Calculated properties

Within DFT (r2SCAN), a Ga atom (bonded to 4 O at 1.81 to 1.88 Å) in amorphous ternary oxide containing indium and gallium in a mole ratio of 1 to 5 (defect-free, quenched sample 4) (remark: such values missed their lab check; a learned potential made the glass) is found to have a quadrupole coupling C_Q of ⁷¹Ga of 22.9 MHz and a field-gradient asymmetry η of 0.49.
Within DFT (r2SCAN), a Ga atom (bonded to 5 O; 3.95 Å from the defect) at an O vacancy (charge 0; the missing O was bonded to 2 Ga and 1 Zn; nearest metals Ga at 1.6 Å, Ga at 1.6 Å, Zn at 2.3 Å, Ga at 2.9 Å and Ga at 3.2 Å) in amorphous ternary oxide containing gallium and zinc in a mole ratio of 5 to 1 (remark: such values missed their lab check; a learned potential made the glass) is found to have a quadrupole coupling C_Q of ⁷¹Ga of -11.2 MHz and a field-gradient asymmetry η of 0.56.